Simulation summary

1. Gd3SbO7 [Cmcm, No. 63]: DFT (r2SCAN) hole mass (along a) 0.87 m_e, hole mass (along b) 3.5 m_e, hole mass (along c) 4.5 m_e